Simulation summary

According to DFT (r2SCAN), vanadium-doped R3m InGaZnO₄ with a dopant concentration of 1.4×10²¹ cm⁻³ (11.1% of the gallium sites) (crystal with separate Ga and Zn layers, neutral dopants in a periodic supercell, undoped r2SCAN lattice parameters, Cs site symmetry, without SOC) (remark: not checked against measurements; another form is close in energy, and other methods may prefer it) has a ΔE_VBM (doped minus undoped, host cores aligned) of 0.028 eV, an unfolded spectral weight of the valence band maximum of 96 %, a proportion of the VBM wavefunction residing on V of 0.8 %, a VB edge exchange splitting (minority spin minus majority spin) of 0.024 eV, a doping-induced conduction band edge shift (aligned at the host cores) of 0.112 eV and a Bloch spectral weight of the CB edge of 97 %.

According to rev-vdW-DF2, CH2CCHC adsorbed on Ir(100) (remark: this method missed its lab check) has a formation energy referenced to gas-phase CH₄ and H₂ of 3.49 eV.

At the r2SCAN on HSE06 geometries level, the point defect W_Ga in gallium(III) nitride (charge +2, spin 1/2, about Cs symmetry, nucleus: Ga with 4 N at 1.93 to 2.03 Å, 3.28 Å from the atom with the most spin) shows a nuclear quadrupole coupling constant (NQCC) of gallium-69 of 23.2 MHz and a site spin magnetisation (Voronoi-cell integration) of 0.017 electrons.

At the DFT (r2SCAN) level, an Al dangling bond backed by three N, with the Al replaced by Mg, near the Si₃N₄/polar Al₀.₂₅Ga₀.₇₅N interfaces (0.7 Å from interface 1 on the Al₀.₂₅Ga₀.₇₅N side, metal-face Al₀.₂₅Ga₀.₇₅N(0001) in contact with Si₃N₄) (remark: one site in one model; shallow levels aren't counted) shows a stable charge state across the Al₀.₂₅Ga₀.₇₅N band gap of 0.00 e.

At the rev-vdW-DF2 level, the reaction SiH4* + Br* → SiH3* + HBr* on Si-terminated hexagonal MoSi2(10-11) (remark: this method missed its lab check; the surface itself rearranges) shows a ΔE‡ from the separately adsorbed reactants of 1.73 eV.

At the DFT (r2SCAN) level, a free-standing 1.12 nm thick (100) film of PdSi [Pnma] (16 atomic layers, both faces Si-terminated and cut 0.97 Å above the next Pd layer, 300 K, current along [010], by projection on atomic spheres) shows a fraction of the ballistic conductance carried by layer 7 from the top (Pd) of 7.4 % and a fraction of the ballistic conductance carried by layer 8 from the top (Si) of 2.5 %.

According to r2SCAN+rVV10, the band of the antisymmetric N-C stretch of CH bonded to two C and N (mixed with the rock of CH3 bonded to C; one mode per cell) at the reacting site after the step SiH3(NiPr2) → SiH3* + NiPr2* on clean Ru(0001) surface (simulation cell of 1.0 nm²) (remark: the product may have lower forms) has an average bond length for the stretching mode of 1.469 Å, a Cartesian interatomic force constant along the bond of 14.3 eV/Å² and a contribution of the assigned motion to the band of 42 %.

According to PBEsol ΔSCF on HSE06 geometries, a Si atom (bonded to 1 F at 1.59 Å, 2 O at 1.60 to 1.61 Å and 1 Si at 2.32 Å; bonded to the added F; 1.3 Å into the amorphous SiO2 from the interface) at a Si dangling bond (backed by two O and one Si) with added F (charge 0; 1.7 Å into the amorphous SiO2 from the interface) in a stack of Si(110) with an overlayer of SiO₂ (remark: atoms' shifts narrowly missed their lab check; one small model of the interface; the frozen core made Si's shifts 12% too large in test molecules; includes this model's interface dipole) has a Si 2p binding energy shift with respect to the average in the interior of defect-free silicon of 2.51 eV, a silicon 2p chemical shift excluding final-state screening, referred to the average photoemission line inside the Si without the defect of 1.13 eV and a total minus initial-state Si 2p binding energy shift, both relative to the interior average of the defect-free Si of 1.38 eV.

At the PW6B95-D3(BJ)//ωB97X-D3(BJ) level, the product complex (PC) for the ligand exchange WBr₅(g) + Al(C₂H₅)₃(g) → W(C₂H₅)Br₄(g) + Al(C₂H₅)₂Br(g) (2S+1 = 2) (remark: not checked against measurements; strong spin-orbit coupling is left out) shows a ΔH(298 K) relative to separated reactants of -172.1 kJ/mol.

At the r2SCAN+rVV10 level, the reaction PH3(g) → PH2* + H* (dissociative adsorption) at the two atoms of one dimer (bare As and bare As) on β phase of the c(4×4) reconstruction of clean AlAs(001) (dimer in the middle of its block, 1.28 nm² surface cell) (remark: not checked against measurements; other bonds change too) shows a final-state energy referenced to the separated reactants of 1.07 eV.

According to harmonic transition-state theory on r2SCAN+rVV10//rev-vdW-DF2, SiH₂Cl₂(ads) → SiH₂Cl(ads) + Cl(ads) on Si-terminated IrSi(011), axes b < a < c, at an F precoverage of 5.1 nm⁻² (A = 1.57 nm²) (remark: the same calculation in rev-vdW-DF2 missed its lab check on clean surfaces' barriers; any barrier to entering the layer is left out; only an estimate, as no saddle converged) has a log10 of the reactive uptake coefficient at 300 °C, excluding site blocking by the layer of -4.4.

According to rev-vdW-DF2, solid Cd2(C7H14NS2)4 (C7H14NS2 has SMILES CC(C)N(C(=S)[S-])C(C)C) (molecular solid crystallizing in P21/c, primitive cell containing 2 formula units) (remark: this method missed its lab check on differences between like compounds; melting and decomposition are ignored; this method overstates metal-organics' vapor pressures, on average over tenfold; this functional's sublimation energies depend on the pseudopotentials) has a log₁₀(P_sat/Pa) at 25 °C of -12.1, a log₁₀(P_sat/Pa) at 225 °C of 0.3, a log₁₀(P_sat/Pa) at 275 °C of 2.0, a log₁₀(P_sat/Pa) at 325 °C of 3.3 and a subl. temp. (VP = 1 mmHg) of 554 K.